1. Mn2TiSe4 [Cm], at 300 K: r2SCAN meta-GGA median free path of the heat carriers 9.4 nm, v_median of heat-carrying phonons 2.1 km s⁻¹, κ-weighted median phonon relaxation time 4.2 ps
2. BiOSe [I4/mmm]: r2SCAN meta-GGA ε(0) 88.3